{"formula": "amorphous In-Ga-Zn-O (In:Ga:Zn = 1:4:1)", "case": "Ga atom (bonded to 4 O; 2.80 Å from the defect) at interstitial H (charge -1; as a hydroxyl; nearest metals Ga at 2.5 Å, Ga at 2.6 Å, In at 2.8 Å, Ga at 2.8 Å and Ga at 3.6 Å)", "xc": "HSE06 on r2SCAN geometries", "remark": "such values missed their lab check; a learned potential made the glass; metals trap two of the electrons, and in HSE06 such forms are almost never as stable as charge +1", "quadrupole coupling C_Q of ⁷¹Ga [MHz]": 14.6}
{"formula": "Ge(111) surface with each topmost Ge atom bonded to one H atom", "case": "etch step (*Ge)3GeCl + HCl(g) → (*Ge)2GeCl2 + *GeH (HCl breaking the Ge-Ge back bond), lateral cell size: 1.25 nm²", "xc": "r2SCAN+rVV10", "remark": "its k-points omit Γ, so the gap may be too wide", "highest occupied level of the slab (before the step, relative to vacuum) [eV]": -4.99, "lowest unoccupied level of the slab (before the step, relative to vacuum) [eV]": -3.50}
{"formula": "MgO", "sg": "Fm-3m", "case": "Cu on Mg's site, charge 0, spin 1/2, about D4h symmetry, nucleus: Cu with 6 O at 2.03 to 2.16 Å, part of the defect and with the most spin", "xc": "DD-PBE0 on HSE06 geometries", "net spin on the atom (in its Voronoi cell) [electrons]": 0.807}
{"formula": "amorphous Ga-Zn mixed oxide with a molar Ga-to-Zn ratio of 5:1", "case": "O atom (neighbours Ga at 1.87 Å (which has 4 O), Ga at 1.95 Å (5 O), Ga at 1.98 Å (4 O); 2.55 Å from the defect) at an O vacancy holding one H (charge -1; as H on metal; the missing O was bonded to 3 Ga; nearest metals Ga at 1.6 Å, Ga at 1.7 Å, Ga at 2.2 Å, Ga at 3.2 Å and Ga at 3.3 Å)", "xc": "r2SCAN", "remark": "such values missed their lab check; a learned potential made the glass; metals trap two of the electrons", "quadrupole coupling C_Q of ¹⁷O [MHz]": 5.65, "field-gradient asymmetry η": 0.71}
{"formula": "the gas-phase dissociation YCl2(NEt2) → YCl(NEt2) + Cl", "xc": "CCSD(T)//ωB97X-D3(BJ)", "remark": "not checked against measurements", "bond dissociation energy at 0 K [eV]": 5.38}
{"formula": "reaction Ru(CO)4* → Ru(CO)3* + CO* on Al-terminated RuAl(100) precovered with 5.6 CH3 per nm²", "case": "periodic surface cell of 1.07 square nanometres", "xc": "harmonic transition-state theory on r2SCAN+rVV10//rev-vdW-DF2", "remark": "the same calculation in rev-vdW-DF2 missed its lab check on clean surfaces' barriers; the layer rearranges into a higher form than its reference, and a lower one may exist; may be too fast, as any rise to the separated fragments isn't counted", "log10 of the forward rate constant in s⁻¹ (200 °C)": 11.8, "log10 of the forward rate constant in s⁻¹ (300 °C)": 11.9, "log10 of the forward rate constant in s⁻¹ (400 °C)": 12.1, "log10 of the reaction probability per collision from the gas (300 °C, if the layer doesn't block it)": 0.0}
{"formula": "amorphous In-Ga-Zn-O (In:Ga:Zn = 10:1:1)", "case": "Zn atom (bonded to 4 O and 1 H; to 4 O without the defect; 1.87 Å from the defect) at an O vacancy holding two H (charge +2; as one H on metal and a hydroxyl; the missing O was bonded to 2 Ga and 1 Zn; nearest metals Ga at 1.8 Å, Zn at 1.9 Å, Ga at 2.8 Å, Ga at 3.2 Å and In at 3.5 Å)", "xc": "LAK on r2SCAN geometries", "remark": "such values missed their lab check; a learned potential made the glass", "quadrupole coupling C_Q of ⁶⁷Zn [MHz]": 5.8}
{"formula": "zinc blende GaP", "sg": "F-43m", "case": "V_Ga-N_P, charge -1, C3v symmetry, local vibrational mode: the highest of 2, 2-fold degenerate", "xc": "PBEsol at r2SCAN's lattice", "remark": "the cell may be too small", "harmonic wavenumber (64-site cell, one k-point) [cm-1]": 640}
{"formula": "rutile SnO2", "sg": "P4_2/mnm", "case": "Mo_Sn, M_tot = 0 μ_B at q = +2, M_tot = 1 μ_B at q = +1", "xc": "HISS", "remark": "such values missed their lab check", "emission width at 0 K (electron capture at charge +2) [eV]": 0.53}
{"formula": "wurtzite GaN", "sg": "P6_3mc", "case": "Fe_Ga-As_N, charge 0, spin 5/2, about C3v symmetry, nucleus: As with 3 Ga at 2.27 Å and 1 Fe at 2.30 Å, part of the defect, 2.3 Å from the atom with the most spin", "xc": "r2SCAN on HSE06 geometries", "quadrupole coupling eQVzz/h of ⁷⁵As [MHz]": 6.09, "net spin on the atom (in its Voronoi cell) [electrons]": 0.189}
{"formula": "α-quartz SiO2", "case": "Cu_i-Zr_Si, charge +2, spin 1/2, about C1 symmetry, nucleus: O with 1 Si at 1.66 Å, 1 Cu at 1.88 Å and 1 Zr at 2.06 Å, 1.88 Å from the atom with the most spin", "xc": "HSE06", "isotropic ¹⁷O hyperfine coupling a [MHz]": -30.6, "axial ¹⁷O hyperfine coupling b (A∥ = a + 2b) [MHz]": -12.8, "quadrupole coupling eQVzz/h of ¹⁷O [MHz]": 4.39, "field-gradient asymmetry η": 0.41, "net spin on the atom (in its Voronoi cell) [electrons]": 0.068, "net s spin on the atom (in its PAW sphere) [electrons]": 0.004}
{"formula": "Ru", "sg": "P6_3/mmc", "case": "ordered Co-for-Ru substitution (1 per 16 Ru sites), Ru15Co (P-6m2), uncharged cell, stretched in the [0001] direction with all other strains free to relax", "xc": "r2SCAN", "remark": "not checked against measurements; earlier instabilities weren't tested; the pure host has one before its peak", "ideal tensile strength (first peak of the true stress) [GPa]": 35.9, "engineering tensile strain at the peak stress [%]": 9.3, "change in the ideal tensile strength from the pure host's [%]": -21.1}
{"formula": "amorphous In-Ga-Zn-O (In:Ga:Zn = 1:3:6)", "case": "Zn atom (bonded to 4 O; 3.64 Å from the defect) at interstitial H (charge -1; as H on metal; nearest metals Zn at 1.7 Å, Ga at 1.9 Å, Zn at 2.1 Å, Ga at 2.4 Å and Zn at 2.9 Å)", "xc": "LAK on r2SCAN geometries", "remark": "such values missed their lab check; a learned potential made the glass; usually not the lowest form at this charge", "quadrupole coupling C_Q of ⁶⁷Zn [MHz]": 29.5}
{"formula": "amorphous In-Ga oxide (In:Ga = 1:1)", "case": "O atom (of a hydroxyl; neighbours Ga at 1.88 Å (which has 4 O), In at 2.12 Å (6 O); H at 0.994 Å; 0.99 Å from the defect) at interstitial H (charge +1; as a hydroxyl; nearest metals Ga at 2.5 Å, In at 2.7 Å, In at 2.7 Å, Ga at 2.8 Å and In at 3.1 Å), 1 eV broadening, energy scale calibrated to ZnO's measured peak", "xc": "r2SCAN with a full core hole", "remark": "such values missed their lab check; a learned potential made the glass", "onset of the O K-edge absorption (where the cross-section reaches 0.25 Mb) [eV]": 533.22, "centroid of the O K-edge absorption (over 528 to 548 eV) [eV]": 539.94, "peak energy of the O K-edge absorption (1st of 2 peaks) [eV]": 537.8, "peak energy of the O K-edge absorption (2nd of 2 peaks) [eV]": 539.7}
{"formula": "amorphous In-Ga mixed oxide with a molar In-to-Ga ratio of 2:1", "case": "O atom (bonded to 3 In and 1 Ga; 3.51 Å from the defect) at interstitial H (charge +1; as a hydroxyl; nearest metals In at 2.5 Å, In at 2.5 Å, In at 2.6 Å, In at 2.9 Å and Ga at 3.0 Å)", "xc": "r2SCAN", "remark": "not checked against measurements; a learned potential made the glass; without the cell's charged background, about 0.2 eV higher per unit of positive charge; with the core hole its sign may differ", "initial-state O 1s binding-energy shift (relative to its element's mean in the defect-free film) [eV]": 0.27, "initial-state O 1s binding-energy shift (relative to the same atom without the defect) [eV]": 0.00}
{"formula": "a free-standing (010) film of 10 cation layers cut from θ (C2/m) Al2O3", "case": "indexed on a 11.8 × 2.9 × 5.6 Å cell, with 6 H2O taken up on each face per 64 Å² cell", "xc": "one-shot HSE06 on r2SCAN+rVV10 orbitals and geometries", "remark": "not checked against measurements; sensitive to the arrangement of H; the k-mesh can miss a band edge", "ionisation energy (mean of both faces) [eV]": 6.65, "electron affinity (mean of both faces) [eV]": 0.98, "computed band gap (counting any surface states) [eV]": 5.67}
{"formula": "amidine formation on Co(0001) via Me-amd(ad) + HCOOH(ad) → HMe-amd(ad) + HCOO(ad)", "case": "HMe-amd: N,N'-dimethylacetamidine, Me-amd: N,N'-dimethylacetamidinate", "xc": "rev-vdW-DF2", "O-H distance in the transition state (breaking bond) [Å]": 1.16, "N-H distance in the transition state (forming bond) [Å]": 1.38, "magnitude of the transition state's imaginary frequency (rigid slab) [cm-1]": 710, "net Bader charge on the adsorbate in the transition state [e]": -0.63, "zero-point correction to the forward barrier [eV]": -0.08}
{"formula": "the gas-phase dissociative electron attachment e⁻ + MnCp(CO)(NCMe) → MnCp(NCMe)⁻ + CO", "case": "NCMe: acetonitrile", "xc": "ωB97M-V//ωB97X-D3(BJ)", "remark": "not checked against measurements; a ground state's spin is unsure; spin-contaminated", "thermochemical threshold energy at 0 K [eV]": 0.07}
{"formula": "fluorinated monoclinic HfO2(-111) with a surface F density of 18.3 × 10¹⁴ cm⁻²", "case": "surface Hf atom (bonded to 5 F and 2 O, and to Cl of the adsorbate; 1.1 Å below the adsorbate-free surface's top heavy atom) beside intact adsorbed AlCl3, adsorbate coverage of 0.76 per nm²", "xc": "HSE06 ΔSCF on r2SCAN+rVV10 geometries", "remark": "its lab check passed, but had no case like this; the surface is metastable, as it has a lower form; its calibration, in a metal, may not carry over; a bond of the surface opens; less sure, as electrons probably drifted into a level that the hole pulls down; less sure for a transition metal in a compound", "core-level Hf 4f7/2 binding energy (from the vacuum level of the adsorbate-free surface, calibrated to one measured line) [eV]": 26.09}
{"formula": "O vacancy with 2 N in place of 2 O beside it near the interface of orthorhombic Hf0.5Zr0.5O2(100) on amorphous Al2O3", "case": "d_int = 0.7 Å (in a-Al2O3, from interface #1)", "xc": "HSE06", "remark": "one site in one model", "net spin moment (charge state -2) [μB]": 0.00}
{"formula": "wurtzite AlN", "sg": "P63mc", "case": "C on N's site next to Zn on Al's site, charge -1, spin 1/2, about C3v symmetry, nucleus: Al with 4 N at 1.89 to 1.93 Å, 2.86 Å from the atom with the most spin", "xc": "DD-PBE0 on HSE06 geometries", "remark": "the isotropic part lacks core polarization", "isotropic ²⁷Al hyperfine coupling a [MHz]": -1.94, "axial ²⁷Al hyperfine coupling b (A∥ = a + 2b) [MHz]": 0.47}
{"formula": "4H-SiC", "case": "V_C-O_C, C(h) and C(k) sites, total magnetization 1 μ_B (q = +1) and 0 μ_B (q = 0)", "xc": "HISS + one-dimensional multiphonon theory with HSE06 coupling", "remark": "from an extrapolated curve; other routes probably dominate; such values missed their lab check badly, and real capture can be far faster", "direct multiphonon capture cross-section at 300 K (hole capture at charge 0) [cm²]": 2.4e-22}
{"formula": "C", "sg": "Fd-3m", "case": "Mg_C-B_C, q = 0, S = 1/2, approximate Cs symmetry", "xc": "PBEsol on HSE06 geometries", "net spin on all the B atoms [electrons]": 0.00, "net spin on all the C atoms [electrons]": 0.94, "net spin on all the Mg atoms [electrons]": 0.06}
{"formula": "CuAl2", "sg": "I4/mcm", "case": "randomly placed Mo atoms on Al sites, 6.2 per 100 lattice sites, or 9% of the Al sites", "xc": "PBEsol", "typical distance from Mo to the nearest Mo [Å]": 3.91, "typical distance from Mo to the nearest Cu [Å]": 2.67, "typical distance from Mo to the nearest Al [Å]": 2.58, "typical distance from Cu to the nearest Cu [Å]": 2.37, "typical distance from Cu to the nearest Al [Å]": 2.49, "typical distance from Al to the nearest Al [Å]": 2.71}
{"formula": "clean anatase TiO2 (101) surface", "case": "reaction Si2Cl6 → SiCl3* + SiCl3* (dissociative adsorption; SiCl3 = trichlorosilyl), computational cell spanning 1.16 nm^2", "xc": "RPBE//r2SCAN+rVV10", "remark": "r2SCAN+rVV10 missed its lab check on barriers", "activation barrier (from the adsorbed state) [eV]": 1.20, "transition-state energy (relative to the separated reactants) [eV]": 2.36, "reverse barrier [eV]": 1.01, "overall barrier (largest rise from any state to a later one) [eV]": 2.36}
{"formula": "P42/nmc tetragonal Hf0.5Zr0.5O2, Gd on 12.5% of cation sites, compensating O vacancies on 3.12% of O sites", "case": "epitaxially strained to the (001) plane of the polar phase at +2% biaxial strain, in its own lowest-energy orientation, single Hf14Zr14Gd4O62 SQS", "xc": "r2SCAN+rVV10", "remark": "this method missed its lab check; the tetragonal cell is distorted, and is tetragonal only on average", "energy relative to the polar Pca21 film [meV per formula unit]": 12.0}
{"formula": "short-circuited TiN(111)/Al0.67Sc0.33N(0001)/TiN(111) capacitor with a wurtzite film and Ti-terminated electrodes", "case": "8 cation planes thick, ordered alloy with zigzag chains of the rarer cation, rock-salt TiN strained to fit the film, single domain, with 1/3 F added for each outermost cation at its top interface, polarized toward the top interface, at the interface that the polarization points toward", "xc": "r2SCAN+rVV10", "remark": "not checked against measurements; the electrode is strained by up to 5.6%", "areal density of contacts from the film's F to the electrode's Ti [per nm²]": 10.9, "shortest length of contacts from the film's F to the electrode's Ti [Å]": 2.14, "mean length of contacts from the film's F to the electrode's Ti [Å]": 2.15, "areal density of contacts from the film's Sc to the electrode's Ti [per nm²]": 3.6, "shortest length of contacts from the film's Sc to the electrode's Ti [Å]": 2.95, "mean length of contacts from the film's Sc to the electrode's Ti [Å]": 2.95}
{"formula": "P42/nmc tetragonal ZrO2, Nd on 6.25% of cation sites, compensating O vacancies on 1.56% of O sites", "case": "epitaxially strained to the (111) plane of the polar phase at +2% biaxial strain, in its own lowest-energy orientation, single Zr30Nd2O63 SQS", "xc": "HSE06 on r2SCAN+rVV10 geometries", "remark": "not checked against measurements; the tetragonal cell is distorted, and is tetragonal only on average; 4f levels left out", "highest filled level relative to the polar Pca21 film's (aligned at the anions) [eV]": -0.07, "lowest empty level relative to the polar Pca21 film's (aligned at the anions) [eV]": 0.51}
{"formula": "ZrN", "sg": "Fm-3m", "case": "O_i, p(H2O) = p(H2) = 1 bar, assuming no compound formation", "xc": "r2SCAN+rVV10 on rescaled r2SCAN geometries", "remark": "not checked against measurements", "log10 of the solubility in O atoms per host atom (100 °C)": -21.8, "log10 of the solubility in O atoms per host atom (400 °C)": -13.2, "log10 of the solubility in O atoms per host atom (800 °C)": -9.1}
{"formula": "bare Si(100) in the p(2×2) buckled-dimer reconstruction", "case": "C atom (bonded to 3 H and C; one of 9 alike) of intact adsorbed Ta(NtBu)(NEt2)3, adsorbate coverage of 0.42 per nm²", "xc": "PBEsol ΔSCF on r2SCAN+rVV10 geometries", "remark": "its lab check passed, but had no case like this; at best metastable, as a reacted form is lower", "core-level C 1s binding energy (from the vacuum level of the adsorbate-free surface, calibrated to one measured line) [eV]": 290.28}
{"formula": "silicon (001)-2x1 passivated with hydrogen except at the sites involved", "case": "reaction GeCl3* + H* → GeCl2* + HCl(g) (elimination from an adsorbed fragment; the group's Cl leaves with the other site's H) at neighbouring atoms of two dimers in one row (Ge-GeCl3 and Ge-H), computational cell spanning 2.36 nm^2", "xc": "r2SCAN+rVV10", "remark": "not checked against measurements; the path's product lies well above the lowest", "reverse barrier (from the adsorbed products) [eV]": 0.07}
{"formula": "amorphous Ga-Zn mixed oxide with a molar Ga-to-Zn ratio of 1:1", "case": "O atom (bonded to 2 Ga and 1 Zn; 2.98 Å from the defect) at an O vacancy holding two H (charge +2; as one H on metal and a hydroxyl; the missing O was bonded to 2 Ga and 1 Zn; nearest metals Ga at 1.9 Å, Ga at 1.9 Å, Ga at 3.5 Å, Zn at 3.8 Å and Ga at 3.8 Å)", "xc": "LAK on r2SCAN geometries", "remark": "such values missed their lab check; a learned potential made the glass; includes a lasting rearrangement of the glass", "quadrupole coupling C_Q of ¹⁷O [MHz]": 3.97}